* GaAlCu₂Sr₂N₂ (P4mm), (1+1) SL: PET-MAD-S 1.6 (machine-learned potential) shear modulus (Hill average) 36.30 GPa, Young's modulus (Hill average) 94.78 GPa, highest zone-centre vibration of the computed cell 804.3 cm⁻¹, Poisson's ratio (Hill average) 0.305, longitudinal speed of sound in a polycrystal 5.016 km/s, transverse speed of sound in a polycrystal 2.655 km/s
* ZnMgSrBaSi₂ (Pmm2), (1+1) SL: PET-OMAD-S (machine-learned potential) shear modulus (Hill average) 26.55 GPa, Young's modulus (Hill average) 65.78 GPa, highest zone-centre vibration of the computed cell 295.1 cm⁻¹, Poisson's ratio (Hill average) 0.239, longitudinal speed of sound in a polycrystal 4.319 km/s, transverse speed of sound in a polycrystal 2.530 km/s
* CoPdPt6Si2Ge2 (P1), 2 + 2 superlattice: PET-OMat-S (machine-learned potential) shear modulus (Hill average) 27.17 GPa, Young's modulus (Hill average) 76.62 GPa, Poisson's ratio (Hill average) 0.410, longitudinal speed of sound in a polycrystal 3.562 km/s, transverse speed of sound in a polycrystal 1.390 km/s, elastic Debye temperature 189.7 K
* Cu₂As₂SeS (P2₁/c), (2+2) SL: MACE-MPA-0 (machine-learned potential) shear modulus (Hill average) 19.46 GPa, Young's modulus (Hill average) 52.20 GPa, Poisson's ratio (Hill average) 0.341, longitudinal speed of sound in a polycrystal 3.980 km/s, transverse speed of sound in a polycrystal 1.955 km/s, elastic Debye temperature 236.6 K